First-principles data

low-density a-InGaZnO<sub>4</sub> (ρ = 5.53 g/cm³), O atom (neighbours Zn at 1.91 Å (which has 4 O), Ga at 1.94 Å (5 O), In at 2.06 Å (5 O)), sample 1, generated by quenching, no defect introduced, smeared by 1 eV, energy axis anchored to the peak position measured for ZnO by r2SCAN with a full core hole (remark: not checked against measurements; a learned potential made the glass) -> O K-edge absorption cross section at the 1st of 4 peaks 0.89 Mb, cross section at the 2nd of 4 maxima in the O K-edge NEXAFS 0.96 Mb, O K-edge NEXAFS cross section at the 3rd of 4 maxima 0.58 Mb, maximum cross-section of the 4th of 4 peaks in the O K-edge absorption spectrum 0.43 Mb